r2SCAN+rVV10 gives Bi12InIr4 (space group Im-3) a rigidity modulus of 43.5 GPa, a Young's modulus of 112 GPa, a Poisson's ratio ν of 0.29, a mass per unit volume of 12.2 g/cm^3, an inverse volume compressibility of 88.8 GPa and a Ranganathan–Ostoja-Starzewski anisotropy index of 0.48.
DFT-r2SCAN gives Zn7Cu5Zr (space group Imm2) a rigidity modulus of 49.2 GPa, a Young's modulus of 131 GPa, a Poisson's ratio ν of 0.33, a mass per unit volume of 8.16 g/cm^3, an inverse volume compressibility of 126 GPa and a Ranganathan–Ostoja-Starzewski anisotropy index of 0.50.
DFT-r2SCAN gives Sn4PtRhSr2 (space group Amm2) a rigidity modulus of 28.5 GPa, a Young's modulus of 74.2 GPa, a Poisson's ratio ν of 0.30, a mass per unit volume of 7.92 g/cm^3, an inverse volume compressibility of 58.1 GPa and a Ranganathan–Ostoja-Starzewski anisotropy index of 1.1.
r2SCAN+rVV10 gives Sr14Sn3As12 (space group R3) a rigidity modulus of 26.7 GPa, a Young's modulus of 66.2 GPa, a Poisson's ratio ν of 0.24, a mass per unit volume of 4.85 g/cm^3, an inverse volume compressibility of 42.4 GPa and a Ranganathan–Ostoja-Starzewski anisotropy index of 0.14.